crystal	space group	case	expt.	theory	remark	surface energy [J/m2]
Ta2WMoSi8	Cmm2	(010) surface, 8.0 Å film	-	r2SCAN	-	2.21
moganite (silicon(IV) oxide)	-	(001) surface plane, 10.3 Å film	SiO2 (amorphous): mean surface energy 0.26 J/m² (siloxane (Si-O-Si) surface)	BKS (force field)	doubtful	3.07
Ga3AsSb2 (010)	Imm2	6.4 Å film	-	PBEsol+D3(BJ)	doubtful: it includes the strain energy of another functional's geometry	0.87
Bi3SbSeTe5 (010)	Cm	4.3 Å film	-	PET-OMAD-S (machine-learned potential)	-	0.28
Na2PtH6	Fm-3m	(110) surface, 5.1 Å film	-	LDA	doubtful: it includes the strain energy of another functional's geometry	0.32
trigonal tellurium (0001)	P3_121	11.9 Å film	-	PET-MAD-S 1.6 (machine-learned potential)	-	0.53
TiGeSi (010)	C2/c	12.5 Å film	-	PBE	doubtful: it includes the strain energy of another functional's geometry	1.40
Ge3SSeTe (11-20)	P3m1	4.0 Å film	-	MACE-MPA-0 (machine-learned potential)	-	0.11